Simulation summary

Calculations on a neutral Ag vacancy in Pd2AgCu5 [I4/mmm] (32-atom cell, from the pure elements) with r2SCAN yield a defect formation energy of 0.97 eV.
Calculations on a neutral Sb-on-As antisite in Y8SbAs3Te4 [R-3m] (32-atom cell, from the pure elements) with PET-OMAD-S (machine-learned potential) yield a defect formation energy of 0.92 eV.
Calculations on Li substituting for Al in hcp Al [P63/mmc] (1 in 36) with optB88-vdW (remark: doubtful: it includes the strain energy of another functional's geometry) yield a substitution energy of -0.48 eV.
With HSE06, we obtain for a neutral N vacancy defect (Vac$_{\mathrm{N}}$) (next to 4 Sc) in Sc$_2$CaSiN$_4$ [Cmcm] (48-atom cell, from the pure elements) (remark: doubtful: it includes the strain energy of another functional's geometry) a defect formation energy of 4.30 eV.